Calculated properties

Within DFT-r2SCAN, CuZrF6 (001) (space group C2/m) (film thickness 12.4 Å) is found to have a mean distance to the nearest neighbour of 1.927 Å, a distance between the film's outermost nuclei of 12.10 Å and a shortest distance between two atoms of 1.895 Å.